Q: What does DFT (r2SCAN) give for cubic FeNiSnTi (#216)?
A: The largest spin moment within a sphere is 2.07 μB.

Q: What does DFT (r2SCAN) give for rhombohedral AlLaPdPt (#160)?
A: The energy of formation is -1.07 eV/atom.